Computed values

Calculations on LaPbAlTiO6 (space group P42/mmc) (-1% biaxial strain in the (001) plane) with DFT (r2SCAN) yield a hole mass (harmonic mean over directions) of 0.823 m_e, an energy relative to the unstrained cell of 2.809 meV/atom and a mean in-plane stress, positive in tension of -3.706 GPa.
With SCAN, we obtain for TiSiC2 (space group P63mc, no. 186) (biaxial ε_∥ = -1.6%, (11-20) plane) a hole mass (harmonic mean over directions) of 1.446 m_e, an energy relative to the unstrained cell of 7.745 meV/atom and a mean in-plane stress, positive in tension of -6.682 GPa.
With DFT (PBEsol), we obtain for Ge2ZrHfO6 (space group Pmm2) (remark: doubtful) a hole mass (harmonic mean over directions) of 0.710 m_e.
With DFT (PBEsol), we obtain for Ga3AlAs4 (space group P3m1) a hole mass (harmonic mean over directions) of 0.119 m_e.
With PBE+D3(BJ), we obtain for BiTaC2 (space group R3m) a hole mass (harmonic mean over directions) of 0.683 m_e.
With LAK, we obtain for In2GaAl3N6 (space group Cm, no. 8) (remark: doubtful) a hole mass (harmonic mean over directions) of 1.181 m_e.
Calculations on AuSbO2 (space group P3m1, no. 156) with PBEsol+D3(BJ) (remark: doubtful) yield a hole mass (harmonic mean over directions) of 1.006 m_e.
With DFT (PBEsol), we obtain for SnSiO4 (space group C2221) (remark: doubtful) a hole mass (harmonic mean over directions) of 3.803 m_e.